Simulation summary

cubic Ba₂ZnCd (Fm3̄m, No. 225) by PBEsol (remark: without LO-TO splitting) => highest zone-center phonon frequency 95 cm-1
rhombohedral In₄GaAs₄Sb (R3m, No. 160) by SevenNet-l3i5 (machine-learned potential) => volume 29.8 Å³/atom
trigonal InAl₃NAs₃ (P3m1, No. 156) by r2SCAN => density 4.321 g/cm³, mean distance to the nearest neighbour 2.333 Å, lattice constant a 3.865 Å, lattice constant c 12.90 Å, mean distance from the N site to its 4 nearest neighbours 2.248 Å
orthorhombic MnAlSi (Pnma, No. 62) by HLE16 => computed band gap 0.47 eV
tetragonal Cs₂YbCl₄ (I4/mmm, No. 139), +1.5% biaxial strain in the (001) plane, other dimensions held by PBEsol => mean distance to the nearest neighbour 2.882 Å
orthorhombic Pd₆CuAu₂Zn₃ (Cmmm, No. 65), at 20 GPa by BLYP => density of states within about 0.4 eV of the Fermi level 0.251 states/eV per atom
tetragonal Sr₂SeF₂ (I4/mmm, No. 139) by PBEsol => volume 20.2 Å³/atom
orthorhombic InVO₄ (Cmcm, No. 63) by HSE06 => computed smallest direct gap 4.724 eV
rhombohedral CdGa₄Bi₄S (R3m, No. 160) by HISS => computed band gap 0.00 eV
MgSr2Sb2 (P-3m1) by LDA => lowest optical phonon at the zone centre (negative if imaginary) 64.95 cm⁻¹
rhombohedral AuSiAs (R3m, No. 160) by PET-OMat-S (machine-learned potential) => bulk modulus 58 GPa
Cr3Ge (Pm-3n), -2% biaxial strain in the (001) plane by HSE06 => computed band gap 0.00 eV; vs measured: unstrained Cr3Ge (A15, Pm-3n): band gap 0 eV (a metal, no gap)